C36 Laves phase HfZn₂(101̄0) surface, half a plane of Zn termination above Hf₂Zn₃
functional: r²SCAN
E_surf: 1.80 J/m²